crystal, space group, case, method, average DOS within approximately ±0.4 eV of the Fermi level [states/eV per atom]
cubic ScNi₂, Fd3̄m, "substitutional Zn on the Ni site (Zn_Ni), x_Zn = 6.25%", DFT-PBEsol, 0.753
monoclinic SrAg₂, C2/c, -, DFT-PBEsol, 0.390
α-NbPd₃, -, "substitutional Ti on the Pd site (Ti_Pd) (site 2 of 2), 1 in every 27 substituted", HISS, 0.466
rhombohedral Ta₂NiAl₃, R3̄m, -, DFT (r2SCAN), 0.517
tetragonal Hf₉In₂Al, P4/mmm, "neutral H in an interstitial position (Hᵢ), 24 atoms per supercell", optB88-vdW, 0.794
hexagonal Ti₄AlGeC₂, P6̄m2, "substitutional As on the Ge site (As_Ge), 1 in every 4 substituted", DFT (LDA), 0.417
tetragonal YAu₂Al₄Si, P4/nmm, "substitutional Pt on the Au site (Pt_Au) (5-fold site), 1 in every 8 substituted", DFT-PBEsol, 0.244
Sc4ZrCu5, P4/mmm, "neutral Zr vacancy, 40-atom cell", DFT-PBEsol, 0.875